Simulation summary

Formula & Symmetry & System & Theory & Remark & Result \\
\hline
Ru$_{2}$GeSi (100) & P2$_{1}$ & 4.8 Å thick film & r²SCAN & - & specific surface energy 1.8 J m⁻² \\
Ga$_{2}$PSb & R3m & cadmium substituting for gallium ($\mathrm{Cd_{Ga}}$) (next to 1 P and 3 Sb), 12.5% Cd doping & LAK & - & DOS within ~0.4 eV of E$_{F}$ 0.139 states/eV per atom \\
MgCdSi2As4 & I-4 & - & WC & - & bulk modulus B 64 GPa \\
Nb5Si3 & P63/mcm & neutral Si vacancy, 32-atom cell, Nb-rich & GGA-PBE & - & defect formation energy 2.2 eV \\
InGaN$_{2}$ (010) & Pmc2$_{1}$ & 11.7 Å thick film & GGA-PBEsol & - & VBM depth below vacuum 5.2 eV \\
SrZrAs$_{2}$ & R$\bar{3}$m & neutral zirconium-site vacancy ($\mathrm{V_{Zr}}$), supercell size: 28 atoms, reference: pure elements & LDA & doubtful: it includes the strain energy of another functional's geometry & defect formation energy 6.1 eV \\
AgGaSeS & I212121 & - & PBEsol+D3 & - & average volume per atom 22 Å^3/atom \\
CdHgSe2 & P3m1 & (11-20) surface, 4.4 Å film & HSE & - & calculated band gap 2.5 eV \\